DFT results

HfTiN (Cmmm)
functional: AM05
remark: doubtful: it includes the strain energy of another functional's geometry
energy of formation: -1.5 eV per atom

ThRhAl (P-62m)
functional: DFT-LDA
remark: doubtful: it includes the strain energy of another functional's geometry
energy of formation: -0.9 eV per atom